According to MACE-MPA-0 (machine-learned potential), PtTa6W (I4/mmm) has an E_f of -0.19 eV per atom.

At the PET-OMAD-S (machine-learned potential) level, Mo2Ta5 (R-3m) shows an E_f of -0.12 eV per atom.

At the PET-OMAD-S (machine-learned potential) level, Na3TaS2Se2 (Fmm2) shows an E_f of -1.03 eV per atom.

At the BLYP level, Hf2O6W (C2) (remark: doubtful: it includes the strain energy of another functional's geometry) shows an E_f of -2.88 eV per atom.

At the PET-OMAD-S (machine-learned potential) level, Nb5Zn (Cmmm) shows an E_f of 0.01 eV per atom.

At the r²SCAN level, AlAs3Ga3Sb (Amm2) shows an E_f of -0.42 eV per atom.

At the r²SCAN level, Al4Rh3Ru (P4/mmm) shows an E_f of -1.09 eV per atom.

According to r²SCAN, Al2GaP2Sb (I-4m2) has an E_f of -0.44 eV per atom.

According to LDA, CdCl3FRb2 (Immm) has an E_f of -2.01 eV per atom.

At the GGA-PBEsol level, scandium orthoaluminate (R3c) shows an E_f of -3.32 eV per atom.

At the r²SCAN level, LaO4Rb2Y (P2/m) shows an E_f of -2.88 eV per atom.

At the r²SCAN level, FHLi (C2/m) shows an E_f of -2.06 eV per atom.

According to GGA-PBEsol, BaHfN2 (P4/nmm) has an E_f of -1.44 eV per atom.

According to HSE06, HgBe4Se2Te3 (R3m) has an E_f of -0.47 eV per atom.

According to r²SCAN, AgC2CuV4 (P-6m2) has an E_f of -0.30 eV per atom.

At the r²SCAN level, GeNbSi5Ta2 (C2) shows an E_f of -0.44 eV per atom.

At the HSE06 level, Ta3NbW2Zn2 (I4mm) shows an E_f of -0.04 eV per atom.

According to GGA-PBEsol, Mo4GeSn3 (P-43m) has an E_f of 1.63 eV per atom.

According to optPBE-vdW, Bi3Ga5PSb (Imm2) has an E_f of -0.05 eV per atom.

According to GGA-PBEsol, YZrBi (I4/mmm) has an E_f of -0.65 eV per atom.

According to PET-OMat-S (machine-learned potential), As2CaLaNi2 (P-3m1) has an E_f of -0.95 eV per atom.

According to LDA, Co2Ir (P-6m2) (remark: not the ground state; doubtful: it includes the strain energy of another functional's geometry) has an E_f of 0.08 eV per atom.

At the r²SCAN+SOC level, AgCuMg (P4/nmm) shows an E_f of -0.07 eV per atom.

At the LAK level, MgZnSe2 (Pmn21) (remark: doubtful: it includes the strain energy of another functional's geometry) shows an E_f of -1.04 eV per atom.